DFT results

Sr2SH2 (P-3m1) by HSE06 → calculated direct gap E_g,dir 4.115 eV, median photon energy hν for optical transitions 7.895 eV
Ba₃W₂O₉ (R-3m), P = 3 GPa by PBEsol → calculated direct gap E_g,dir 2.795 eV